DFT results

PET-OMat-S (machine-learned potential) gives ScMnGe [P4/nmm] a bulk modulus K of 102 GPa.